Simulation summary

Task: estimate the r2SCAN+rVV10 shifted to the HSE06 gap result for PuNpKCl6 [P-31c].
Answer: refractive index extrapolated to infinite wavelength 1.98, ε∞ 3.90, 589 nm refractive index 1.74, static electronic birefringence 0.513, birefringence at 589 nm 0.447 and direct absorption edge (α = 1 μm⁻¹) 1.43 eV